HISS run on an O vacancy near the interface of SiO2 on the polar faces of 4H-SiC, 3.4 Å into the amorphous SiO2 from interface 1, the Si face, (0001), of 4H-SiC against SiO2, at a site bonded to 2 Si (remark: one site in one model; shallow levels aren't counted) finished: stable charge with the Fermi level at the VBM of 4H-SiC = 2 e, stable charge with the Fermi level at the CBM of 4H-SiC = 0.00 e